First-principles data

* VCrC (space group P3m1): GGA-PBEsol heat of formation -0.36 eV/atom
* SnGe2C (space group R3m, #160): LDA (remark: doubtful: it includes the strain energy of another functional's geometry) heat of formation 0.50 eV/atom
* Cu4Li2Pt (space group I4/mmm, #139): r2SCAN+SOC heat of formation -0.10 eV/atom
* ordered PbCaI0.5Br3.5 (space group Cm, #8): HSE06+D3(BJ) heat of formation -1.77 eV/atom
* HgPb4S5 (space group I4, #79): r2SCAN+rVV10+SOC heat of formation -0.51 eV/atom
* ScIrZn2 (space group I4/mmm): PET-OMAD-S (machine-learned potential) heat of formation -0.57 eV/atom
* ordered Na0.5K0.5CdAs (space group P4mm, #99): WC heat of formation -0.42 eV/atom
* Pb2Zn3S3Se2 (space group R3m): HSE (remark: doubtful: it includes the strain energy of another functional's geometry) heat of formation -0.63 eV/atom
* BiP3S2Te4 (space group R3m): r2SCAN+D3(BJ)-ATM heat of formation 0.09 eV/atom
* Ta3TiC2P2 (space group P3m1, #156): GGA-PBEsol heat of formation -0.96 eV/atom
* SnPt2MgSr (space group I-4m2, #119): LDA heat of formation -0.79 eV/atom
* AuK2Br2Cl2 (space group Cmmm, #65): MS-PBEl heat of formation -1.17 eV/atom